DFT results

TaSi₂C₃ (space group P3m1), at 6 GPa by r²SCAN -> atomic volume 11.3 Å³ per atom